| crystal | system | method | result |
|---|---|---|---|
| ZnO, layered hexagonal, buckling suppressed by constraint, Ge dopant on 2.08% and compensating V_cation on 2.08% of cation sites | cell and ions relaxed to zero stress, single Zn₄₆GeO₄₈ SQS cell | r²SCAN+rVV10 | effective CN of Zn 4.4; average length of bonds to Zn 2.020 Å; effective CN of Ge 4.7; average length of bonds to Ge 1.839 Å; effective CN of O 4.3; average length of bonds to O 2.013 Å |
| monoclinic P21/c Hf₀.₅Zr₀.₅O₂ co-doped with Zn (3.12%) and W (3.12%) on the cation sublattice | cell and ions relaxed to zero stress, single Hf₁₅Zr₁₅ZnWO₆₄ SQS cell | r²SCAN+rVV10 | effective CN of Zn 5.6; average length of bonds to Zn 2.131 Å; effective CN of Hf 6.7; average length of bonds to Hf 2.126 Å; effective CN of Zr 6.7; average length of bonds to Zr 2.136 Å |
| layered hexagonal (held flat) Zn0.67Mg0.33O with Li on 4.17% of the cation sites and compensating vacancies on 2.08% of the O sites | stress-free, one quasi-random Zn30Mg16Li2O47 cell | r²SCAN+rVV10 | effective CN of Zn 4.6; average length of bonds to Zn 2.032 Å; effective CN of Mg 4.7; average length of bonds to Mg 2.025 Å; effective CN of Li 3.5; average length of bonds to Li 1.985 Å |
| rock salt-type Zn₀.₆₇Mg₀.₃₃O:Ca (16.7% of cations) | cell and ions relaxed to zero stress, single Zn₂₄Mg₁₆Ca₈O₄₈ SQS cell | r²SCAN+rVV10 | effective CN of Zn 5.7; average length of bonds to Zn 2.140 Å; effective CN of Mg 5.9; average length of bonds to Mg 2.124 Å; effective CN of Ca 5.9; average length of bonds to Ca 2.268 Å |
| layered hexagonal Al₀.₇₅Sc₀.₂₅N alloyed with Zn and Zr (8.33% and 8.33% of the cation sublattice, respectively), flat layers imposed | cell and ions relaxed to zero stress, single Al₂₈Sc₁₂Zr₄Zn₄N₄₈ SQS cell | r²SCAN+rVV10 | effective CN of Zn 4.5; average length of bonds to Zn 2.110 Å; effective CN of N 4.4; average length of bonds to N 2.020 Å |
| Ce-substituted Zn₀.₆₇Mg₀.₃₃O in the rocksalt structure (cation-site occupancy: 2.08% Ce, 2.08% compensating vacancies) | cell and ions relaxed to zero stress, single Zn₃₀Mg₁₆CeO₄₈ SQS cell | r²SCAN+rVV10 | effective CN of Zn 5.9; average length of bonds to Zn 2.126 Å; effective CN of Mg 5.9; average length of bonds to Mg 2.101 Å; effective CN of Ce 5.9; average length of bonds to Ce 2.216 Å |
| layered hexagonal phase of ZnO with a calcium cation fraction of 25%, constrained to stay flat | epitaxially strained to the (0001) plane of the wurtzite phase at +3% biaxial strain, single Zn₃₆Ca₁₂O₄₈ SQS | r²SCAN+rVV10 | effective CN of Zn 3.8; average length of bonds to Zn 1.990 Å; effective CN of Ca 4.8; average length of bonds to Ca 2.224 Å; effective CN of O 3.8; average length of bonds to O 2.035 Å |